m-HfO2, oxygen monovacancy adjacent to yttrium incorporated on the hafnium sublattice, 3-fold Hf-coordinated O site, mean distance 2.08 Å, total magnetic moment 0 μB for q = -1 and 1 μB for q = -2
functional: DFT-r2SCAN
remark: the pair isn't bound at some charges; one charge would lose its carrier to a band; the host also self-traps holes; such energies were too low in their lab check
vertical photoluminescence energy for hole capture at charge -2: 3.98 eV

amorphous ternary oxide containing gallium and zinc in a mole ratio of 2 to 1, Ga atom (bonded to 4 O; to 5 O without the defect; 2.25 Å from the defect) at an O vacancy (charge +2; the missing O was bonded to 3 Ga; nearest metals Ga at 2.3 Å, Ga at 2.4 Å, Ga at 2.7 Å, Zn at 2.9 Å and Ga at 3.1 Å)
functional: DFT-r2SCAN
remark: not checked against measurements; a learned potential made the glass; includes a lasting rearrangement of the glass; without the cell's charged background, about 0.2 eV higher per unit of positive charge; with the core hole its sign may differ
initial-state Ga 1s core-level binding energy shift relative to the Ga average in the defect-free film: 0.36 eV
initial-state ΔBE(Ga 1s) vs. the same atom without the defect: 0.52 eV

NbC (Fm-3m), Ir migration by the vacancy mechanism, on Nb's site, paired with a vacancy of Nb
functional: optB86b-vdW on r²SCAN geometries
remark: the same calculation in r2SCAN missed its lab check
activation energy of diffusion at a fixed vacancy concentration: 3.94 eV

amorphous ternary oxide containing indium and zinc in a mole ratio of 1 to 3, nearest metal to an H on metal at an O vacancy holding one H (charge +1)
functional: LAK ΔSCF on r²SCAN geometries
remark: not checked against measurements; a learned potential made the glass; some sites aren't minima in HSE06; some sites include a lasting rearrangement of the glass
1-standard-deviation spread of the Zn 2p XPS chemical shift over the 20 sites at which that atom is zinc: 0.25 eV

bare Mo(110), Br atom (bonded to 3 Mo of the surface; one of 3 alike) of reacted SiBr4 (split into BrSi (on Mo) and 3 × Br (on Mo)), coverage 0.89 per nm²
functional: r²SCAN on r²SCAN+rVV10 geometries
remark: other products may be lower
ground-state Bader charge of Br: -0.55 e
Bader charge of Br with the core hole (hole charge included): -0.06 e
ΔN_Bader of the adsorbate (core-hole state minus ground state, overestimates charge transfer): 0.57

chlorine grain boundary diffusion in fcc copper at the Σ9 (114)[1-10] symmetric tilt GB
functional: DFT-r2SCAN
remark: this method missed its lab check; may depend on the cell's width
activation energy for migration of the Cl interstitial or interstitialcy along [22-1]: 1.72 eV

amorphous Al2O3 (7.2 F nm⁻²), ligand transfer F* + B(CH3)3 → CH3* + BF(CH3)2, which hands CH3 to a top Al atom (originally bonded to 2 O and 2 F), 1.11 nm^2 surface supercell
functional: RPBE//r²SCAN+rVV10
remark: not checked against measurements; one patch of a glass that a learned potential made; the surface is metastable, as it has a lower form
adsorption energy before reaction (negative if bound): 0.29 eV
net reaction energy including product desorption, relative to the separated reactants: 0.26 eV
energy change from the separated reactants to the products as adsorbed, desorption not included: 0.66 eV
product desorption energy: -0.40 eV

InAl7N8 (Cm, no. 8), silicon at an interstitial site, chemically ordered alloy
functional: DD-RSH-CAM
remark: a lower state may be missing; this method missed its lab check
(+2/0) CTL above the VBM: 3.82 eV
(+2/0) CTL below the CBM: 1.40 eV

rutile GeO2 (P42/mnm, no. 136), platinum incorporated on the germanium sublattice, charge +1, spin 1/2, about D2h symmetry, nucleus: Pt with 6 O at 1.91 to 1.95 Å, part of the defect and with the most spin
functional: DFT-HSE06
remark: transition-metal guests' couplings missed their lab check; the orbital term is left out, and may be large
¹⁹⁵Pt dipolar hyperfine constant A_dip (A∥ = A_iso + 2A_dip): -203 MHz

gas-phase ligand exchange MoOCl3 + HN(CH3)2 → MoO(N(CH3)2)Cl2 + HCl
functional: PBE0-D3(BJ)//ωB97X-D3(BJ)
remark: the same calculation in ωB97M-V missed its lab check on transition metals' reaction enthalpies
enthalpy of reaction at 298 K: -4.7 kJ mol⁻¹

HfZrO4 (Cmmm, no. 65), platinum incorporated on the hafnium sublattice, atoms exchanged with reservoirs of the pure elements
functional: rev-vdW-DF2 with HSE06 band edges
remark: not checked against measurements
defect formation enthalpy with the Fermi energy at midgap: 9.42 eV
q minimizing the formation energy E_f(q) at EF = Eg/2 above the VBM: 0.00 e

amorphous In-Ga-Zn oxide (In:Ga:Zn = 2:3:1), O atom (bonded to 2 In and 2 Ga; 2.60 Å from the defect) at an O vacancy with one H 5.5 Å away (charge +1; as H on metal; the missing O was bonded to 1 In and 2 Ga; the metals nearest to the vacant site are Ga at 1.8 Å, Ga at 2.1 Å, In at 2.3 Å, Ga at 2.8 Å and Ga at 3.3 Å)
functional: HSE06 on r²SCAN geometries
remark: such values missed their lab check; a learned potential made the glass; the sign means little, as η is near 1
¹⁷O C_Q: 3.70 MHz

Lu-substituted Pbca Hf0.5Zr0.5O2 (antipolar orthorhombic), Lu/(all cations) = 6.25%, compensating O vacancy site fraction = 1.56%, film constrained in plane to the (001) net of the polar phase, biaxially strained by -2%, own lowest-energy orientation, alloy modeled by one Hf15Zr15Lu2O63 SQS
functional: r²SCAN+rVV10
unit-cell volume per cation site: 33.50 Å^3
(σxx + σyy)/2 with z along the plane normal, tensile positive: -0.2 GPa

amorphous multicomponent oxide with In, Ga and Zn cations in a mole ratio of 3:2:1, O atom (bonded to 1 In and 2 Ga at 1.89 to 2.14 Å), undefected host, quenched structure no. 3
functional: LAK on r²SCAN geometries
remark: such values missed their lab check; a learned potential made the glass
¹⁷O C_Q: 4.02 MHz

Al3Sc (Pm-3m), free-standing 1.3 nm thick (110) film, 9 atomic layers, both faces Al-terminated, with 4.2 F atoms/nm² adsorbed in an ordered layer on the top face, 300 K, current along [1-10]
functional: RPBE on rescaled r²SCAN geometries
remark: not checked against measurements
ballistic electrical conductance per unit width with a rigid -0.2 eV shift of the Fermi level: 7.62 G₀/nm
ballistic electrical conductance per unit width with a rigid -0.1 eV shift of the Fermi level: 7.80 G₀/nm
ballistic electrical conductance per unit width with a rigid +0.1 eV shift of the Fermi level: 7.36 G₀/nm
ballistic electrical conductance per unit width with a rigid +0.2 eV shift of the Fermi level: 7.51 G₀/nm

amorphous ternary oxide containing indium and zinc in a mole ratio of 2 to 1, O atom (bonded to 4 In at 2.12 to 2.40 Å), undefected host, quenched structure no. 4
functional: r²SCAN with semicore states
remark: such values missed their lab check; a learned potential made the glass; the sign means little, as η is near 1
¹⁷O C_Q: 2.32 MHz